Calculated properties

Calculations on Cl3Mg3P (Pm-3m) with PBEsol yield an isotropic Poisson ratio (VRH) of 0.229, a longitudinal sound velocity vl (polycrystalline) of 6.539 km/s, a S-wave velocity of the polycrystalline material of 3.877 km/s and a ΘD (elastic) of 471.3 K.